[GGA-PBE] ScInN2, (010) slab, thickness ≈ 8 Å, indexed as {110} in the underlying cubic cell, Al substituted for the outermost Sc (remark: doubtful): work function = 5.0 eV
[GGA-PBE] MoFeP in Pnma, (100) surface, film 8.8 angstroms in thickness (remark: doubtful): surface energy = 3.0 J/m²
[GGA-PBEsol] Ni2PAs in C2/m, (010) surface, film 3.5 angstroms in thickness: surface energy = 0.8 J/m²
[GGA-PBEsol] CaH2GeO4 in I-42d: formation energy = -2.0 eV per atom
[r²SCAN] SiSn in Pmma, (100) surface, d_slab = 16.6 Å, hydrogen termination: electron affinity = 3.7 eV
[PW91] Pb2P2S7 in C2, (001) surface, film 14.6 angstroms in thickness: electron affinity = 4.0 eV
[PW91] Al6SbP2As3 in P31m, (10-10) surface, film 6.0 angstroms in thickness: electron affinity = 4.5 eV
[GGA-PBE] SrCa3Mg8 in P3m1, yttrium on the calcium site (Y_Ca) (next to 1 Ca, 12 Mg and 3 Sr), 1 out of 9: substitution energy = 0.2 eV